Calculated properties

According to r2SCAN on HSE06 geometries, the Y_Ti defect in anatase (TiO2) (charge +1, spin 1, about D2d symmetry, nucleus: O with 2 Ti at 2.13 to 2.14 Å and 1 Y at 2.33 Å, with the most spin, mean of 2 alike) (remark: a lower, rearranged state exists; in a test radical the isotropic part was over 25% off the all-electron value) has a ¹⁷O isotropic hyperfine coupling constant of -49.0 MHz and an axial component of the ¹⁷O hyperfine tensor, (A∥ − A_iso)/2 of -62.0 MHz. At the harmonic transition-state theory on rev-vdW-DF2 level, the reaction Ni(tmeda)Cl2* + Al(CH3)2* → Ni(tmeda)Cl* + Al(CH3)2Cl* on Al/Ni-terminated NiAl(110) (tmeda: tetramethylethylenediamine) (remark: this method missed its lab check on barriers; only an estimate, as no saddle converged; further bonds break past the saddle) shows a log10 of the forward reaction rate per site in s⁻¹ at unit coverages and 200 °C of 10.8, a log10 of the forward reaction rate per site in s⁻¹ at unit coverages and 300 °C of 10.9, a log10 of the forward reaction rate per site in s⁻¹ at unit coverages and 400 °C of 10.9 and a log10 k_b (s⁻¹ per site, unit coverages) at 300 °C of 2.2. According to r²SCAN, fcc-Rh(111)/hcp-Ru(0001)/fcc-Rh(111) with a 7-atomic-layer Ru film (listed from the bottom up, strained by up to 0.4%, close-packed rows parallel, the two leads twinned) (remark: an idealized interface) has an interface distance d_int between Ru and the bottom Rh of 2.16 Å and a minimum Rh-Ru distance between the bottom Rh layer and the Ru layer of 2.66 Å. At the scalar-relativistic r2SCAN level, an isolated Zn⁰–Re⁰ atom pair (lowest electronic state found, the interaction energy over the bare nuclei's repulsion) (remark: not checked against measurements; lacks spin-orbit coupling, which matters here) shows a screening function of the repulsive pair potential at 1.6 Å of 0.000567, a screening function of the repulsive pair potential at 1.8 Å of 0.000264, a screening function of the repulsive pair potential at 2 Å of 0.000103, a screening function of the repulsive pair potential at 2.2 Å of 2.52e-05, a screening function of the repulsive pair potential at 2.4 Å of -1.94e-06 and a screening function of the repulsive pair potential at 2.6 Å of -1.5e-05. At the PBE0-D3(BJ)//ωB97X-D3(BJ) level, N–Cl bond cleavage on electron attachment to gas-phase NCl giving Cl⁻ and neutral N (remark: not checked against measurements) shows a reaction threshold energy from thermochemistry at 0 K of -0.52 eV. At the HSE level, diffusion of the O self-interstitial along the (101) twin boundary in monoclinic ZrO2 (charge -2) (remark: not checked against measurements; no finite-size charge correction) shows a migration barrier along [010] of 0.74 eV, a migration barrier along [-101] of 0.57 eV and a lowest-direction migration energy relative to bulk of 0.35 eV. According to r2SCAN+rVV10, single Ta atom on freestanding 1T-TiS2 monolayer with two S vacancies at nearest sites on opposite faces (remark: not checked against measurements; the empty opening is metastable; assumes that the spin changes freely; a lower state that displaces an atom of the sheet isn't counted) has an energy barrier for passing through the monolayer from its lowest-energy site of 1.79 eV. At the transition-state theory with Eckart tunneling on PBE0-D3(BJ)//ωB97X-D3(BJ) level, the gas-phase reaction Al(CH3)3 + Si(OH)(OSiH3)3 → Al(CH3)2(OH) + Si(CH3)(OSiH3)3 (second reactant: a molecular model of a lone silanol; surface modeled: silica) (remark: not checked against measurements) shows a log10 of the high-pressure-limit rate constant (cm³ molecule⁻¹ s⁻¹) at 100 °C of -19.5, a log10 of the high-pressure-limit rate constant (cm³ molecule⁻¹ s⁻¹) at 200 °C of -18.9, a log10 of the high-pressure-limit rate constant (cm³ molecule⁻¹ s⁻¹) at 300 °C of -18.4 and a log10 of the high-pressure-limit rate constant (cm³ molecule⁻¹ s⁻¹) at 400 °C of -18.1. According to rev-vdW-DF2//r2SCAN+rVV10, the reaction [C6H13S]* + MoCl5 → Cl* + [C6H13S]MoCl4 at a full inhibitor layer of hexanethiol (bound by HexSH → C6H13S* + ½ H2; 6.1 per nm²) on pristine W(110) (1.48 nm² cell) (remark: not checked against measurements; the top may be a constrained point on the way into the layer) has an E_TS relative to the separated reactants of 3.06 eV. According to r2SCAN ΔSCF on r2SCAN+rVV10 geometries, a C atom (bonded to 3 H and N; one of 6 alike) of intact adsorbed HfCp(NMe2)3 on amorphous InGaZnO4 with 6.9 OH per nm² (coverage 0.86 per nm²) (remark: its lab check passed, but had no case like this; one small patch, and a learned potential made the glass; the surface is metastable, as it has a lower form) has a C 1s binding energy (referenced to the vacuum level of the adsorbate-free surface, calibrated to one measured line) of 290.38 eV. At the r2SCAN with half a core hole level, an O atom (neighbours In at 2.10 Å (which has 5 O), In at 2.12 Å (5 O), In at 2.30 Å (6 O), In at 2.30 Å (6 O)) in non-crystalline In2O3 (defect-free, quenched sample 4, 1 eV broadening, energy scale calibrated to ZnO's measured peak) (remark: not checked against measurements; a learned potential made the glass) shows an O K-edge absorption cross section at the 1st of 3 peaks of 1.23 Mb, a X-ray absorption cross-section σ at the 2nd of 3 O K-edge peaks of 0.92 Mb and a maximum cross-section of the 3rd of 3 peaks in the O K-edge absorption spectrum of 0.46 Mb. At the BEEF-vdW on rev-vdW-DF2 geometries level, an ordered monolayer of the carboxylic acid C13H23F3O2 (R-COOH → RCOO* + H*, R = 12,12,12-trifluorododecyl, H* on a surface anion) on pristine (0001) face of the α polymorph of Al2O3 (remark: not checked against measurements; a small difference, which magnifies errors) shows a ΔE_rxn per additional molecule for a coverage change from 2.56 to 3.41 nm⁻² (exothermic if negative) of -3.4 eV. According to B3LYP-D4/C-PCM with no outer waters, the water-solvated [Si(C3H2O4)(C3H3O4)(OH)(H2O)2] complex (octahedral, singlet, ligand bound by 3 carboxyl O, protonated at carboxyl O; ligand, in any protonation state: malonate) has a min. Si–O bond length (ligand carboxyl O) of 1.750 Å, a length of the longest silicon–carboxyl oxygen bond of 1.779 Å, a bond distance between silicon and the hydroxyl oxygen of 1.681 Å, a distance from Si to the nearest coordinated water oxygen of 1.864 Å and a Si–H2O bond length (max) of 1.932 Å. At the r2SCAN on HSE06 geometries level, the Cr_Hf defect in monoclinic HfO2 in P21/c, no. 14 (charge -1, spin 3/2, about C1 symmetry, nucleus: O with 1 Cr at 1.94 Å and 2 Hf at 2.04 to 2.05 Å, 1.94 Å from the atom with the most spin) (remark: in a test radical the isotropic part was over 25% off the all-electron value) shows a ¹⁷O isotropic hyperfine coupling constant of 0.93 MHz and an axial component of the ¹⁷O hyperfine tensor, (A∥ − A_iso)/2 of 1.80 MHz. According to r2SCAN-D4//ωB97X-D3(BJ), the gas-phase ligand exchange Mo(CH2CHCH2)Cp(CO)2 + AlH3 → MoHCp(CO)2 + AlH2(CH2CHCH2) (remark: not checked against measurements; one step's saddle wasn't found in DFT) has a ΔH_TS (298 K, singlet, step 1 of 2, vs. separated reactants) of 46.9 kJ mol⁻¹. According to ωB97M-V//r2SCAN+rVV10, the ligand transfer F* + SiCl4 → Cl* + SiFCl3, which hands Cl to a top Zr atom (originally bonded to 6 F) on β-ZrF4(-111) (1.80 nm² cell) (remark: not checked against measurements) has an energy of adsorption before the reaction step (negative if bound) of -0.56 eV, an E_rxn, isolated reactants to isolated products of -0.23 eV, an energy of the adsorbed products relative to the separated reactants, before desorption of -0.65 eV and an E_des(product) of 0.42 eV. According to harmonic transition-state theory on RPBE//rev-vdW-DF2, CH3N(C)CH2CNCH3* + O* -> CH3N(C)CH2CNCH2* + OH* on Ni (111) has a log10 of the forward reaction rate per site in s⁻¹ at unit coverages and 200 °C of 0.6, a log10 of the forward reaction rate per site in s⁻¹ at unit coverages and 300 °C of 2.7, a log10 of the forward reaction rate per site in s⁻¹ at unit coverages and 400 °C of 4.2 and a log10 k_b (s⁻¹ per site, unit coverages) at 300 °C of 9.4. According to r2SCAN+rVV10, a single Co adatom on bare CoSi2(111), ending in a Si-Co-Si trilayer has a nearest-neighbor Co distance at the saddle point of the minimum-barrier hop of 2.25 Å, a transition-state height above the clean surface's topmost atom, for the lowest-barrier hop of 1.42 Å, a Bader charge at the saddle point of the lowest-barrier hop of 0.24 e and an adatom spin moment magnitude (Hirshfeld) at the lowest-barrier hopping saddle point of 2.05 Bohr magnetons. According to rev-vdW-DF2//r2SCAN+rVV10, the reaction Zn(acac)* + F* + Sn(acac)2(g) → Zn(acac)2* + SnF(acac)(g) at a top Zn atom (originally bonded to 5 F) on ZnF2(110) (1.65 nm² cell) (remark: not checked against measurements; a state may be metastable; crowded by its periodic images) has a reaction energy of the ligand's uptake of 0.21 eV. At the PBE0-D3(BJ)//ωB97X-D3(BJ) level, the gas-phase dissociative electron attachment e⁻ + CO(OH)2 → HOCO2⁻ + H (parent molecule: carbonic acid) (remark: not checked against measurements) shows a reaction threshold energy from thermochemistry at 0 K of 1.02 eV. At the r2SCAN+rVV10 level, tricarbonyl(trimethylenemethane)ruthenium adsorbed on a full inhibitor layer of benzotriazole (bound by benzotriazole → C6H4N3* + ½ H2; 5.0 per nm²), less one molecule per cell, on bare TiN(100) (1.78 nm² cell) shows a d_min(H_molecule–H_inhibitor) of 2.22 Å, a z(Ru, precursor) − z(top heavy atom, undisturbed layer) of 3.3 Å and a net molecular charge in the adsorbed state (Bader partitioning) of 0.00 e. According to HSE, the Ge_Si–O_i complex in β-Si3N4 in P63/m, no. 176 (charge -1, spin 1/2, about C1 symmetry, nucleus: Si with 4 N at 1.71 to 1.74 Å, 2.84 Å from the atom with the most spin) (remark: this charge is never the stable one) has a Voronoi atomic spin population ρ of -0.001 electrons, a p-orbital spin population in the atom's PAW sphere of -0.001 electrons and a d-orbital spin population in the atom's PAW sphere of 0.001 electrons. According to ωB97M(2) with measured sublimation enthalpies and rev-vdW-DF2's formation energy of the solid, the reaction Ni(CH2CHCH2)Cp(g) + 3 SiH2I2(g) → NiSi2(s) + CpH(g) + CH3CHCH2(g) + SiI2(g) + 4 HI(g) (remark: the same calculation in ωB97M-V missed its lab check) has a reaction enthalpy at 298 K of 3.08 eV. According to a collision-limit estimate on ωB97M(2)//PBE0-D3(BJ), the gas-phase reaction MnCp(C2H4)(CO)2 → MnCp(C2H4)(CO) + CO (remark: not checked against measurements; far from the other functionals) has a common logarithm of an upper bound on the high-pressure-limit rate constant in s⁻¹ at 200 °C of -10.2, a common logarithm of an upper bound on the high-pressure-limit rate constant in s⁻¹ at 300 °C of -5.1 and a common logarithm of an upper bound on the high-pressure-limit rate constant in s⁻¹ at 400 °C of -1.5.